NaHTe in #129 by SevenNet-l3i5+D3(BJ) (machine-learned potential) -> formation energy -0.32 eV atom⁻¹
FeAlSe₃ in #36 by DFT-PBEsol -> formation energy -0.43 eV atom⁻¹
ZrHf₂S in #63 by r2SCAN+SOC -> formation energy -0.85 eV atom⁻¹
Zr₄MnPd₃ in #123 by DFT-r2SCAN -> formation energy -0.46 eV atom⁻¹
PtCdIn in #129 by DFT-PBEsol -> formation energy -0.34 eV atom⁻¹
NaBiTi₂O₆ (sodium bismuth titanate) in #15 by DFT-r2SCAN -> formation energy -2.60 eV atom⁻¹
AlB6As7 in R3 by DFT-PBEsol -> formation energy 0.01 eV atom⁻¹
NbSn₂S₄Se₂ in #156 by rev-vdW-DF2 -> formation energy -0.43 eV atom⁻¹
RuCu₈ in #139 by DFT (LDA) (remark: doubtful: it includes the strain energy of another functional's geometry) -> formation energy 0.16 eV atom⁻¹
Y2Pt4ZnAl3 in P-4m2 by SCAN (remark: doubtful: it includes the strain energy of another functional's geometry) -> formation energy -1.31 eV atom⁻¹
MgLi2SiTe4 in I-42m by r2SCAN-L -> formation energy -0.71 eV atom⁻¹
Cr2AsTe6 in P-31m by DFT (LDA) -> formation energy -0.06 eV atom⁻¹
LaAgO3 in Pm-3m by DFT-PBEsol -> formation energy -1.63 eV atom⁻¹
HfMoS₃Te in #156 by rev-vdW-DF2 -> formation energy -0.90 eV atom⁻¹
Fe₇Sn in #139 by DFT-PBEsol -> formation energy 0.04 eV atom⁻¹
ordered Au₂Sn₀.₅Ge₀.₅Sb in #74, Imma order with 46% unlike pairs by DFT-r2SCAN -> formation energy 0.02 eV atom⁻¹